HSE06+D3(BJ) predicts that Nb substituting for Ta in Ta2WVS8 [P-6m2] (1 in 6) (remark: doubtful) has a total spin magnetic moment of the cell of 8.355 μB.
PBEsol+SOC predicts that Cr on the Te site (Cr$_{Te}$) (site 3 of 3) in monoclinic As$_{2}$Te$_{3}$ (substitution level 1/18) (remark: doubtful: the moment doesn't fit the electron count, so bands are partly filled on this k-mesh) has a total spin magnetic moment of the cell of 2.997 μB, a maximum site-projected spin moment of 3.160 μB and a largest single-atom μ$_{orb}$ (magnitude) of 0.021 μB.
rVV10 gives Ag on the Zn site (Ag$_{Zn}$) in β-ZnC$_{2}$O$_{4}$ (substitution level 1/4) a total spin magnetic moment of the cell of 1 μB and a maximum site-projected spin moment of 0.447 μB.
DFT (PBEsol) predicts that neutral interstitial N (N$_{i}$) in tetragonal GeSi$_{5}$N$_{8}$ [I$\bar{4}$] (28-site supercell) has a total spin magnetic moment of the cell of 1 μB and a maximum site-projected spin moment of 0.224 μB.
r²SCAN+D3(BJ) gives Ge on the P site (Ge$_{P}$) (site 1 of 4) in o-SiP$_{2}$ [Pnma] (substitution level 1/32) a total spin magnetic moment of the cell of 1 μB and a maximum site-projected spin moment of 0.244 μB.
DFT (r2SCAN) predicts that Sn on the As site (Sn$_{As}$) in monoclinic NaScAs$_{2}$O$_{7}$ [C2] (with 25% tin) has a total spin magnetic moment of the cell of 1 μB and a maximum site-projected spin moment of 0.674 μB.
AM05 predicts that a neutral Sn vacancy defect (Vac$_{Sn}$) (8-fold site) in monoclinic CsRb$_{3}$Cd$_{2}$Sn$_{2}$ [Pm] (32-site supercell) (remark: doubtful) has a total spin magnetic moment of the cell of 0.461 μB and a maximum site-projected spin moment of 0.021 μB.
DFT (r2SCAN) predicts that Au on the Si site (Au$_{Si}$) in C40 CrSi$_{2}$ (substitution level 1/18) has a total spin magnetic moment of the cell of 3 μB and a maximum site-projected spin moment of 0.927 μB.